DFT results

- Ta2Se3 (P21/m), (010) surface, 5.0 Å film: DFT (PBEsol) surface energy 0.93 J/m²